Calculated properties

crystal  symmetry  case  theory  energy relative to the unstrained cell [meV/atom]  uniaxial stress, positive in tension [GPa]
rock salt lutetium bismuthide  Fm-3m, No. 225  uniaxial strain ε = -0.5% along [001]  PET-OMAD-S (machine-learned potential)  0.255  -0.552
FeMn3Ni3  R3m  -1.6% uniaxial strain along [0001]  PET-MAD-S 1.6 (machine-learned potential)  3.763  -7.354